Calculated properties

crystal & functional & remark & total dielectric constant (electronic + ionic) \\
\hline
Hf₃₂.₉Al₄.₉O₄₀.₄N₂₁.₈ glass & r²SCAN & a learned potential made the glass & 21.7 \\
Sn-Ga-In-Si-O glass (cation ratio Sn:Ga:In:Si = 39:30:26:5) & r²SCAN & a learned potential made the glass & 13.8 \\
amorphous Al60Zr29Lu11 oxide & r²SCAN & a learned potential made the glass & 12.5 \\
Si₃₁.₁Ba₂.₂B₁.₉Y₁.₉O₄₉.₁N₁₃.₉ glass & r²SCAN & a learned potential made the glass & 5.75 \\
amorphous C38H31Si31 at 2.325 g/cm³ & r²SCAN & a learned potential made the glass & 8.08 \\
Si₃₁.₉Y₉.₅O₁₉.₃N₃₉.₂ glass & r²SCAN & a learned potential made the glass & 10.5 \\
Hf-Si-Sr-Zr-O glass (cation ratio Hf:Si:Sr:Zr = 52:27:11:10) & r²SCAN & a learned potential made the glass & 12.9 \\
amorphous In38Sn38Zn24 oxide & r²SCAN & a learned potential made the glass & 15.3 \\
Hf₂₈.₆Zr₇.₂Si₂.₃O₃₃.₄N₂₈.₅ glass & r²SCAN & a learned potential made the glass & 24.2 \\
Zn-Sn-W-O glass (cation ratio Zn:Sn:W = 47:33:20) & r²SCAN & a learned potential made the glass & 14.2 \\
In-Al-Ga-Sn-O glass (cation ratio In:Al:Ga:Sn = 66:16:11:7) & r²SCAN & a learned potential made the glass & 15.4 \\
silicon-tellurium-selenium glass (35 at.% Si, 48 at.% Te and 17 at.% Se) & r²SCAN & a learned potential made the glass & 8.83 \\
germanium-tellurium-selenium glass (50 at.% Ge, 15 at.% Te and 35 at.% Se) & r²SCAN & a learned potential made the glass & 22.7 \\
amorphous Si69Y31 oxide & r²SCAN & a learned potential made the glass & 7.81 \\
GeSe₃ glass & r²SCAN & a learned potential made the glass & 8.15 \\
Al₁₆.₄Hf₁₄.₄Zr₉.₂O₃₆N₂₄ glass & r²SCAN & a learned potential made the glass & 18.5 \\
Zn-Ga-Sn-O glass (cation ratio Zn:Ga:Sn = 54:40:6) & r²SCAN & a learned potential made the glass & 12.5 \\
Zn-Si-Sn-O glass (cation ratio Zn:Si:Sn = 54:30:16) & r²SCAN & a learned potential made the glass & 10.0 \\
Si₀.₅₄₃C₀.₂₉₈N₀.₁₆:H glass (6 at.% H, 2.191 g/cc) & r²SCAN & a learned potential made the glass & 10.7 \\
Al₁₈.₃Hf₁₀Sc₈.₇Y₄.₆O₄₀.₉N₁₇.₅ glass & r²SCAN & a learned potential made the glass & 15.2 \\
La-Te-O glass (cation ratio La:Te = 31:69) & r²SCAN & a learned potential made the glass & 18.4 \\
La-Hf-O glass (cation ratio La:Hf = 62:38) & r²SCAN & a learned potential made the glass & 23.1 \\
Sn-In-Si-O glass (cation ratio Sn:In:Si = 67:25:8) & r²SCAN & a learned potential made the glass & 13.3 \\
amorphous Al58Si42 oxynitride with 35% N & r²SCAN & a learned potential made the glass & 8.18 \\
amorphous La45Al39Hf16 oxide & r²SCAN & a learned potential made the glass & 17.1 \\
amorphous Si38Ge30Se32 & r²SCAN & a learned potential made the glass & 14.1 \\
amorphous Sn62Al25Ga8Zr5 oxide & r²SCAN & a learned potential made the glass & 14.2 \\
HZO glass (Hf:Zr = 91:9) & r²SCAN & a learned potential made the glass & 21.3 \\
amorphous Hf77Nb16Si7 oxide & r²SCAN & a learned potential made the glass & 17.9 \\
Al-Ti-La-O glass (cation ratio Al:Ti:La = 59:32:9) & r²SCAN & a learned potential made the glass & 14.9 \\
Hf-Zr-La-Te-O glass (cation ratio Hf:Zr:La:Te = 27:27:22:24) & r²SCAN & a learned potential made the glass & 18.1 \\
Ta/Al-doped HfO₂ glass (17 cation % Ta and 6 cation % Al) & r²SCAN & a learned potential made the glass & 19.1 \\